Calculations on free holes in Be4Te3Se (P-4m2) with r2SCAN with spin–orbit coupling yield a highest power factor over relaxation time (300 K) of 5.3 ×10¹⁰ W/(m K² s), a highest power factor over relaxation time (600 K) of 16 ×10¹⁰ W/(m K² s) and a highest power factor over relaxation time (900 K) of 27 ×10¹⁰ W/(m K² s).